We ran optB86b-vdW on NdSbTe4 (P4/nmm) and found that its ρ is 7.03 g/cm³, its E_hull (compound itself excluded from the hull) is 31 meV per atom and its Fermi-level density of states is 0.29 per eV per atom.